Computed values

Ti2AuCu (P4mm), (110) surface, 4.5 Å film
functional: PBEsol
surface energy per unit area: 1.8 J/m²

AlGaNAs(11-20) slab (#160), t_film = 5.3 Å
functional: PW91
remark: doubtful: it includes the strain energy of another functional's geometry
surface energy per unit area: 0.4 J/m²

ZnSn2O5 (Cmcm), (001) surface, 5.2 Å film
functional: PBE+D3
remark: doubtful: it includes the strain energy of another functional's geometry
surface energy per unit area: 2.0 J/m²

ordered Sn0.5Si0.5O2(100) slab (#5), t_film = 10.0 Å
functional: PBEsol
remark: doubtful: it includes the strain energy of another functional's geometry
surface energy per unit area: 1.4 J/m²

AlBN2 (P3m1), (11-20) surface, 8.6 Å film
functional: r2SCAN
surface energy per unit area: 1.1 J/m²

In4GaAs5 (R3m), (11-20) surface, 8.5 Å film
functional: r2SCAN
remark: doubtful: it includes the strain energy of another functional's geometry
surface energy per unit area: 0.5 J/m²

AlInGaN3(100) slab (#12), t_film = 7.5 Å
functional: PET-OMAD-S (machine-learned potential)
surface energy per unit area: 2.0 J/m²

rock-salt BaO (Fm-3m), (001) surface, 5.5 Å film
functional: WC
remark: doubtful: it includes the strain energy of another functional's geometry
surface energy per unit area: 0.3 J/m²

IrWO4(100) slab (#113), t_film = 4.6 Å
functional: LDA
remark: doubtful: it includes the strain energy of another functional's geometry
surface energy per unit area: 1.7 J/m²

InAlBi2 (R-3m), (11-20) surface, 8.5 Å film
functional: rev-vdW-DF2
remark: doubtful: it includes the strain energy of another functional's geometry
surface energy per unit area: 0.5 J/m²

aluminum diboride(11-20) slab (#191), t_film = 10.5 Å
functional: PBEsol
surface energy per unit area: 2.3 J/m²

Al2InN2As(11-20) slab (#156), t_film = 8.7 Å
functional: SevenNet-l3i5 (machine-learned potential)
surface energy per unit area: 0.4 J/m²

Pd2CaGe2(100) slab (#139), t_film = 8.7 Å
functional: optB88-vdW
remark: doubtful: it includes the strain energy of another functional's geometry
surface energy per unit area: 1.1 J/m²

lithium fluoride(001) slab, t_film = 10.0 Å
functional: rSCAN
remark: doubtful: it includes the strain energy of another functional's geometry
surface energy per unit area: 0.5 J/m²
measured: LiF (Fm-3m): surface energy = 0.34 J/m² (single crystal)

hcp Co (P63/mmc), (10-10) surface, 6.5 Å film
functional: MEAM (force field)
surface energy per unit area: 2.1 J/m²
measured: Co (β (HCP), P63/mmc): mean surface energy = 2.1 J/m²

rutile GeO2 (P42/mnm), (110) surface, 6.3 Å film
functional: revPBE+D3
remark: doubtful: it includes the strain energy of another functional's geometry
surface energy per unit area: 0.9 J/m²